Calculated properties

With r2SCAN ΔSCF on r2SCAN+rVV10 geometries, we obtain for an F atom (bonded to S, and to Hf of the surface) of intact adsorbed SF6 on pristine monoclinic HfO₂(1̄11) (coverage 0.76 per nm²) (remark: its lab check passed, but had no case like this; less sure, as electrons probably drifted into a level that the hole pulls down) a core-level F 1s binding energy (from the vacuum level of the adsorbate-free surface, calibrated to one measured line) of 694.15 eV.
Calculations on CH₂ adsorbed on the α-cristobalite SiO₂ (101) surface (4.9 single silanols nm⁻²) (coverage 0.61 per nm², intact) with r2SCAN+rVV10 (remark: this method missed its lab check; at best metastable, as a reacted form is lower in r2SCAN+rVV10) yield an adsorption energy (negative if bound) of -0.53 eV.
Calculations on Ni₂Si [Pnma, orthorhombic] (stoichiometric crystal) with r2SCAN + transition-state theory with r2SCAN vibrations (remark: this method missed its lab check on diffusion in compounds; a lower path may exist) yield a Arrhenius activation energy at 300 °C of the net-transport (not tracer) diffusivity of whole formula units (along c) of 2.83 eV, a log10 of the net-transport (not tracer) diffusivity of whole formula units in cm²/s at 100 °C (along c) of -39.9, a log10 of the net-transport (not tracer) diffusivity of whole formula units in cm²/s at 300 °C (along c) of -26.6, a log10 of the net-transport (not tracer) diffusivity of whole formula units in cm²/s at 400 °C (along c) of -22.9, a prefactor of the net-transport (not tracer) diffusivity of whole formula units (along c) of 0.02 cm²/s and an activation volume of the net-transport (not tracer) diffusivity of whole formula units (along c) of 1.31 atomic volumes.
With r²SCAN, we obtain for the (100) surface of NiSi [Pnma] (MnP-type structure, axes b < a < c, 15.3 Å slab, cut between atomic planes 0.87 Å apart, with Ni outermost on one side and Si on the other, reconstructed in a cell of 5.56 × 6.69 Å, on the side cut with Ni outermost, for the Ni atom 0.47 Å below the outermost atom) (remark: r2SCAN probably overstates the clean faces' magnetism) a Bader charge of -0.32 e and a shortest Ni-Si distance of 2.207 Å.
With r2SCAN+rVV10 with HSE06 band edges, we obtain for Sn_Te in α-As₂Te₃ (on the 4i site with 3 As neighbours at a mean 2.80 Å, in the growth that favours it most, with chemical potentials relative to the elements of -0.57 eV for Sn and -0.01 eV for Te) (remark: not checked against measurements) a formation energy with Fermi level at valence band top (charge 0) of 1.69 eV, a formation energy with Fermi level at valence band top (charge -1) of 2.01 eV, a formation energy with Fermi level at valence band top (charge -2) of 2.48 eV and a formation energy with Fermi level in mid gap of 1.63 eV.
Calculations on the O + Re system (two neutral atoms in free space) (lowest electronic state found, relative to the separate atoms) with scalar-relativistic PBE0 (remark: not checked against measurements; lacks spin-orbit coupling, which matters here) yield an interaction energy (1.4 Å apart) of -2.344 eV and an interaction energy (1.5 Å apart) of -4.279 eV.
With B2GP-PLYP-D3(BJ)//ωB97X-D3(BJ), we obtain for the I⁻ + GeFI⁺ ion-pair channel of gas-phase GeFI₂ under electron impact (remark: not checked against measurements) a thermochemical threshold energy at 0 K of 7.31 eV.
Calculations on H2 adsorbed on amorphous Si3N4 with 4.3 NH2 and 4.3 NH per nm², carrying the product of Ru(chd)(CO)3 → Ru(chd)(CO)2* + CO (1.16 nm² cell, gas at 10 Pa) with transition-state theory on ωB97M-V//r2SCAN+rVV10 (remark: not checked against measurements; one patch of a glass that a learned potential made; the slab has a lower form) yield a log10 of the equilibrium fractional coverage by the intact molecule, ignoring reactions (250 °C) of -6.6.
Calculations on the gas-phase reaction In(NMe2)(OH)2 → In(NMe2)(OH) + OH with r2SCAN-D4//PBE0-D3(BJ) (remark: not checked against measurements) yield a bond dissociation enthalpy at 298 K of 320.9 kJ/mol.
Calculations on In on Zn's site next to a vacancy of Zn in wurtzite ZnO [P63mc] (charge -1, atom: O with 2 Zn at 1.91 Å and 1 In at 1.99 Å, 2.0 Å from the defect) with PBEsol ΔSCF on r2SCAN geometries (remark: such values missed their lab check) yield a core-level O 1s binding-energy shift (relative to the perfect crystal) of -0.92 eV.
Calculations on tetragonal (P42/nmc) ZrO2 with Sr on 3.12% of the cation sites and compensating vacancies on 1.56% of the O sites (clamped to the polar phase's (111) plane at 0% biaxial strain, in its own lowest orientation, one quasi-random Zr31SrO63 cell) with LDA (remark: not checked against measurements) yield a mean optical permittivity of 5.51.
With r2SCAN+rVV10, we obtain for a ferroelectric Pca2_1 Hf₀.₅Zr₀.₅O₂(001) film sandwiched between Mo(110) electrodes under short-circuit conditions (8 cation planes thick, ordered alloy, at -1% biaxial strain, bcc Mo strained to fit the film, abrupt single-domain model, polarization counted from cubic fluorite, planes counted from the interface that the polarization points away from) (remark: not checked against measurements) a mean cation Bader charge in cation plane 7 of 2.66 e and a mean cation Bader charge in cation plane 8 of 2.30 e.
With optB88-vdW//rev-vdW-DF2, we obtain for the bond scission of adsorbed CH₃C(CH)OH that gives CH₂C(CH)OH* and H* on copper (111) (remark: not checked against measurements) a reaction energy (each species adsorbed separately) of 0.73 eV.
With LAK on r2SCAN geometries, we obtain for an O atom (bonded to 1 In and 3 Zn; 3.22 Å from the defect) at interstitial H (charge +1; as a hydroxyl; nearest metals Ga at 2.5 Å, Zn at 2.5 Å, Zn at 2.7 Å, Ga at 2.7 Å and Ga at 2.8 Å) in InGaZnO₄ in the amorphous phase (remark: such values missed their lab check; a learned potential made the glass; includes a lasting rearrangement of the glass) a quadrupole coupling C_Q of ¹⁷O of -2.57 MHz.
With PBE0-D3(BJ), we obtain for gaseous CH2CNH a dipole moment of 1.45 D, a HOMO energy of -6.97 eV, a calculated HOMO-LUMO gap of 6.76 eV, a zero-point energy of 115.3 kJ/mol and a standard entropy at 298 K of 250 J/(mol K).
Calculations on methoxytrimethylsilane adsorbed on pristine TiN(100) (1.16 nm² cell) with optB88-vdW//r2SCAN+rVV10 (remark: not checked against measurements) yield a molecular adsorption energy (negative if bound) of -0.99 eV.